Within DFT (PBE), MgZnAl4Se8 (F-43m, #216) is found to have a formation energy of -0.92 eV per atom.
A neutral O interstitial in LiBC (P63/mmc) (54-atom cell, from the pure elements) was studied in MACE-MPA-0 (machine-learned potential), where its formation energy equals -0.80 eV.
TiNbO4 (Pmma) was studied in r2SCAN meta-GGA, where its lattice constant a equals 3.892 Å, its lattice constant b equals 6.148 Å and its lattice constant c equals 9.104 Å.
Within MACE-MPA-0 (machine-learned potential), Rb2BiAsO6 (Fm-3m, #225) is found to have a transverse speed of sound in a polycrystal of 2.725 km/s and an elastic Debye temperature of 360.7 K.
Within PBE+D3(BJ), Al2SeS (R3m, #160) is found to have a volume of 22.9 Å³ per atom.
Within DFT (PBE), the (100) surface of PtIrGeSi (Pmn2_1, #31) (5.4 Å thick film) is found to have a work function of 4.82 eV.
Within PET-OMAD-S (machine-learned potential), the (11-20) surface of InAlNSb (R3m, #160) (3.9 Å thick film) is found to have a surface energy of 0.32 J/m².
Within rev-vdW-DF2, sulfur at the selenium position (S_{Se}) (site 4 of 5) in W2Mo2Se5Te3 (P3m1, #156) (1/15 substitution) (remark: doubtful) is found to have a lattice constant c of 26.86 Å.